Calculated properties

ωB97M-V//ωB97X-D3(BJ) run on the gas-phase dissociation RhH(PF3)3⁻ → RhH(PF3)2 + PF3⁻ (remark: not checked against measurements) finished: dissociation energy (T = 0 K) = 3.96 eV